L12 Pt3Cu (Pm-3m) / GGA-PBEsol / maximum zone-centre phonon frequency ω$_{max}$ of the modelled cell: 228.6 cm-1
Sc$_2$SeTe$_2$ (#166), +2.25% shear, axes [1$\bar{1}$00] and [11$\bar{2}$0] / rVV10 (remark: doubtful: the gap is so narrow that the bands may be crossed or inverted) / calculated minimum direct band gap: 0.873 eV